Computed values

The H_i–V_Sc center in cubic scandium(III) oxide in Ia-3 (charge state 0, C1 symmetry) was studied in RPBE at r2SCAN's lattice, where its H–O bond length at the defect equals 0.990 Å, its H···O distance from the defect H atom to the nearest acceptor it points toward equals 1.885 Å and its O–O bond length at the defect equals 1.514 Å.
The H_i–Sc_Hf center in orthorhombic HfO2 (hafnium dioxide) in Pca21 (charge state 0, C1 symmetry) was studied in RPBE at r2SCAN's lattice, where its H–O bond length at the defect equals 0.977 Å and its H···O distance from the defect H atom to the nearest acceptor it points toward equals 2.034 Å.